When Ge4SSe3 [#11] is calculated with HSE06, the conduction-band effective mass is 0.29 mₑ. We ran r2SCAN on substitutional tellurium on the molybdenum site (Te_Mo) in MgMoN2 (magnesium molybdenum nitride) [#194] (1/8 substitution) and found that its lattice parameter along the a axis is 2.946 Å, its cell parameter along the c axis is 10.54 Å, its average distance from the dopant site to its 6 nearest neighbors is 2.180 Å and its ΔV/V (per-atom volumes) is 2.676 %. When the (101) surface of Ti4GeSi [P4/mcc] (5.8 Å film) is calculated with HSE06 (remark: doubtful: it includes the strain energy of another functional's geometry), the surface formation energy is 2.18 J m⁻². We ran PBEsol+DMFT on VSn3S6Se2 [#8] and found that its maximum dynamically screened moment of a d shell in the paramagnetic state is 1.114 Bohr magnetons and its maximum equal-time d-shell moment is 1.930 Bohr magnetons.